Task: estimate the LAK result for Mo1 Nb1 (Cmmm, no. 65).
Answer: volume per atom 18 A^3/atom

Q: What does HSE06 give for Au1 In1 O4 Ra2 (P4/mmm, no. 123) ((110)-plane biaxial strain: +1.5%)?
A: The computed bandgap is 2.6 eV.